β-Ga2O3 in C2/m, Bi on Ga's site, site 4i at 0.34 0 0.19 by DFT-HSE06 (remark: further charges may be stable) → zero-phonon line for electron capture in charge state +1 2.19 eV, relaxation energy for electron capture in charge state +1 0.98 eV, average phonon energy for electron capture in charge state +1 75 meV, lower bound on the Huang–Rhys factor S for electron capture in charge state +1 13.0, classical electron capture barrier for charge state +1 0.37 eV, emission peak energy for radiative electron capture in charge state +1 1.21 eV
tetragonal SnRb$_2$Te$_5$ in I4/mcm, #140, (101) surface plane, terminated by a half layer of RbTe, with Te beneath, from the bulk band edges by r2SCAN+rVV10 → ionization potential (IP) 4.4 eV
B2 AgSc, (110) surface plane, AgSc-terminated, with AgSc beneath by DFT-r2SCAN → out-of-plane displacement of outer scandium atoms (positive away from the slab centre) 0.03 angstrom, out-of-plane displacement of outer silver atoms (positive away from the slab centre) -0.17 angstrom
cubic Zn$_3$CdTe$_4$ in P-43m, #215, (110) surface plane, CdZnTe$_2$-terminated, with Te beneath, from the bulk band edges by DFT-HSE06 → ionization potential (IP) 5.6 eV
tetragonal InZn$_2$CuSe$_4$ in I-42m, #121, F$_{Se}$ defect, at the chemical potential limit most favorable to the defect by r2SCAN with HSE06 band edges → formation energy ΔE$_f$ with the Fermi level at the center of the bandgap 1.34 eV
tetragonal BeCu$_2$SiTe$_4$ in I-42m, #121, Al$_{Si}$ defect, at the chemical potential limit most favorable to the defect by r2SCAN+rVV10 with HSE06 band edges → formation energy at the VBM for charge state 0 0.24 eV, formation energy at the VBM for charge state -1 0.27 eV
ZnTe$_{1-x}$S$_x$ (x = 0.756) in F-43m, #216, statistically disordered mixed crystal by DFT-HSE06 → computed VBM–CBM gap 2.4 eV
(W$_x$Ta$_{1-x}$)$_2$B (x = 0.25) in I4/mcm, #140, statistically disordered mixed crystal by DFT-r2SCAN (remark: The cell didn't keep the structure that is given, since the atoms of one kind of site moved 0.22 Å together, so its values are those of a distorted form) → ΔE$_f$ -0.5 eV atom⁻¹
orthorhombic NiNdGe$_3$ in Cmmm, #65, (131) surface plane, NiGe$_3$-terminated, with 2 Nd beneath by DFT-r2SCAN → mean tensile surface stress (τ$_{11}$ + τ$_{22}$)/2 -0.1 N/m
tetragonal lanthanum copper oxyselenide in P4/nmm, #129, F$_{Se}$ defect, at the chemical potential limit most favorable to the defect by r2SCAN with HSE06 band edges → formation energy ΔE$_f$ with the Fermi level at the center of the bandgap 2.15 eV
rhombohedral Sr$_2$CaP$_2$O$_8$ in R-3m, #166, (01-15) surface plane, O-terminated, with 2 O beneath, from the bulk band edges by DFT-r2SCAN → ionization potential (IP) 6.9 eV
monoclinic InTm$_2$Na$_3$Se$_6$ in C2/m, #12, N$_{Se}$ defect, 4i Wyckoff site with reduced coordinates (0.25, 0, 0.73) by r2SCAN+rVV10 with HSE06 band edges → number of unpaired spins in charge state +1 0.00, number of unpaired spins in charge state 0 1, number of unpaired spins in charge state -1 0.00
monoclinic TiLiF$_5$ in C2/c, #15, Pm$_{Li}$ defect by r2SCAN with HSE06 band edges (remark: further charges may be stable) → emission FWHM at room temperature for hole capture in charge state +1 0.59 eV
Ruddlesden–Popper Sn$_2$Ba$_3$O$_7$, (100) surface plane, Sn2Ba3O7-terminated, with Sn2Ba3O7 beneath, from the bulk band edges by DFT-HSE06 → ionization potential (IP) 5.5 eV
HfTi5N5 in C2/m, Hf and Ti on each other's sites, charge: 0 by DFT-r2SCAN → formation energy of a pair of neighbouring anti-site defects 0.13 eV
tetragonal GaHg$_2$AgS$_4$ in I-42m, #121, Hg$_{Ga}$ defect, at the chemical potential limit most favorable to the defect by r2SCAN with HSE06 band edges → formation energy ΔE$_f$ with the Fermi level at the center of the bandgap 0.85 eV